When CsKCdPbO4 (P2/m) is calculated with DFT-r2SCAN, the mean bond length at the K site for 6-fold coordination is 2.953 Å and the mean bond length at the Cs site for 6-fold coordination is 2.917 Å.
When K2NaH3Cl6 (C2/m) is calculated with DFT-HSE06, the mean bond length at the K site for 6-fold coordination is 3.178 Å and the mean bond length at the Na site for 6-fold coordination is 2.880 Å.
We ran DFT-r2SCAN on orthorhombic ordered K₀.₅Rb₀.₅AgO₂ (Amm2, orthorhombic) and found that its mean bond length at the K site for 6-fold coordination is 2.830 Å.